{"formula": "rhombohedral ordered Sn₀.₂Si₀.₈", "sg": "R-3m", "xc": "r2SCAN meta-GGA", "net spin moment [μB/atom]": 0.00}
{"formula": "monoclinic Sr₄Cu₂O₇", "sg": "C2/m", "xc": "r2SCAN+U", "net spin moment [μB/atom]": 0.00}
{"formula": "tetragonal CdGeN₂", "sg": "I-42d", "xc": "r2SCAN meta-GGA", "net spin moment [μB/atom]": 0.00}
{"formula": "tetragonal NdAg₃As", "sg": "P4/nmm", "xc": "BEEF-vdW", "remark": "4f moments left out", "net spin moment [μB/atom]": 0.00}
{"formula": "tetragonal NbF₄", "sg": "I4/mmm", "xc": "optB86b-vdW", "net spin moment [μB/atom]": 0.00}
{"formula": "KPbInMoO6", "sg": "R3", "xc": "r2SCAN meta-GGA", "net spin moment [μB/atom]": 0.00}
{"formula": "rhombohedral YI₂", "sg": "R3m", "xc": "r2SCAN meta-GGA", "net spin moment [μB/atom]": 0.00}
{"formula": "tetragonal Tl₄CdNb₂O₈", "sg": "P-4", "xc": "HSE06 hybrid DFT", "net spin moment [μB/atom]": 0.00}
{"formula": "tetragonal BaGe₂As₂", "sg": "P4₂mc", "xc": "r2SCAN meta-GGA", "net spin moment [μB/atom]": 0.00}
{"formula": "TbNbO4", "sg": "P2/c", "xc": "r2SCAN meta-GGA", "remark": "4f moments left out", "net spin moment [μB/atom]": 0.00}
{"formula": "NiAs-type PtBi", "xc": "r2SCAN+rVV10", "net spin moment [μB/atom]": 0.00}
{"formula": "Ba2HfTa2O6(BO3)2", "sg": "R-3", "xc": "r2SCANh", "net spin moment [μB/atom]": 0.00}
{"formula": "rhombohedral MgGa₂Se₂Br₂", "sg": "R-3m", "xc": "r2SCAN+rVV10", "net spin moment [μB/atom]": 0.00}
{"formula": "rhombohedral MgZr(BO₃)₂", "sg": "R-3", "xc": "r2SCAN meta-GGA", "net spin moment [μB/atom]": 0.00}
{"formula": "trigonal Cr₃Te₂Se₂", "sg": "P-3m1", "xc": "r2SCAN+rVV10", "remark": "the magnetic order is undecided", "net spin moment [μB/atom]": 1.43}
{"formula": "Na4Li3Se", "sg": "P4/nmm", "xc": "r2SCAN meta-GGA", "remark": "the magnetic order is undecided", "net spin moment [μB/atom]": 0.05}
{"formula": "trigonal Li₅Ca₂Mg₅C₆P₆", "sg": "P3m1", "xc": "r2SCAN meta-GGA", "net spin moment [μB/atom]": 0.00}
{"formula": "In5S5Br", "sg": "Pmn21", "xc": "r2SCAN+rVV10", "net spin moment [μB/atom]": 0.00}
{"formula": "tetragonal Ta₃W₂", "sg": "I4/mmm", "xc": "r2SCAN+rVV10", "net spin moment [μB/atom]": 0.00}
{"formula": "rhombohedral Zn₂Ga₄O₇F", "sg": "R3m", "xc": "r2SCAN meta-GGA", "net spin moment [μB/atom]": 0.00}
{"formula": "orthorhombic Cs₂Te₂S", "sg": "Pnma", "xc": "r2SCAN meta-GGA", "net spin moment [μB/atom]": 0.00}
{"formula": "rhombohedral Ni₅MnTi₂O₁₂", "sg": "R3", "xc": "r2SCANh", "net spin moment [μB/atom]": 0.00}
{"formula": "orthorhombic CdO₂", "sg": "Cmce", "xc": "r2SCAN meta-GGA", "net spin moment [μB/atom]": 0.00}
{"formula": "monoclinic B₂P₂O₇F₂", "sg": "C2", "xc": "r2SCAN meta-GGA", "net spin moment [μB/atom]": 0.00}
{"formula": "rhombohedral Nb₃Mo₃AlSi", "sg": "R3", "xc": "r2SCAN meta-GGA", "net spin moment [μB/atom]": 0.00}
{"formula": "monoclinic Na₂GeBrCl₃", "sg": "Cm", "xc": "r2SCAN+rVV10", "net spin moment [μB/atom]": 0.00}
{"formula": "rhombohedral Zr₂BeBN", "sg": "R-3m", "xc": "r2SCAN meta-GGA", "net spin moment [μB/atom]": 0.00}
{"formula": "SiO(SeO3)", "sg": "P21", "xc": "r2SCAN+rVV10", "net spin moment [μB/atom]": 0.00}
{"formula": "GdScN2", "sg": "R-3m", "xc": "r2SCAN meta-GGA", "remark": "the magnetic order is undecided", "net spin moment [μB/atom]": 1.75}
{"formula": "orthorhombic inverse perovskite Ca₃SiO", "sg": "Pnma", "xc": "HSE06 hybrid DFT", "net spin moment [μB/atom]": 0.00}
{"formula": "orthorhombic Y₃SiSe₂", "sg": "Immm", "xc": "r2SCAN+rVV10", "net spin moment [μB/atom]": 0.00}
{"formula": "rhombohedral BaTi₄V₆O₂₄", "sg": "R-3", "xc": "r2SCAN+U", "net spin moment [μB/atom]": 0.00}